DFT results

The initial uptake of dichlorobis(cyclopentadienyl)hafnium after the inhibitor aniline (100 Pa; a full layer wherever it stays) on bare W(110) against amorphous Si3N4 having 4.3 NH2 and 4.3 NH sites per nm² (p_precursor = 10 Pa) was studied in transition-state theory on optB88-vdW//r2SCAN+rVV10 (no better than guessing on published processes) (remark: r2SCAN+rVV10 missed its lab check on sticking probabilities; first steps on ideal surfaces, not a film's selectivity; one patch of a glass that a learned potential made; the reference surface relaxed to a lower form; the slab has a lower form; this approach missed its lab check on selectivity; uptake on W(110) may be too high), where its log10 of the ratio of the uptake rate on W(110) to that on Si3N4 at 150 °C equals 5.5, its log10 of the ratio of the uptake rate on W(110) to that on Si3N4 at 250 °C equals 4.2 and its log10 of the ratio of the uptake rate on W(110) to that on Si3N4 at 350 °C equals 3.5.